Computed values

crystal; symmetry; functional; remark; result
Al₂Ag₂SSe₃; C2, no. 5; DFT-PBEsol; -; "hole conductivity effective mass (directional harmonic mean) 0.419 m_e; shear modulus (VRH average) 17.44 GPa; Young's modulus (Voigt–Reuss–Hill average) 46.68 GPa; ν (Hill average) 0.338; longitudinal sound velocity vl (polycrystalline) 3.836 km/s"
MgCa₃C₈; Immm, no. 71; DFT (r2SCAN); doubtful; hole conductivity effective mass (directional harmonic mean) 1.404 m_e
ZrMgO₃; R3̄c, no. 167; rigid-ion Morse (force field); -; mean atomic volume 12 Å3/atom
Nb6PtAl; Pm-3; HSE12s; -; lowest ω_opt(Γ) (< 0 if imaginary) 39.82 cm⁻¹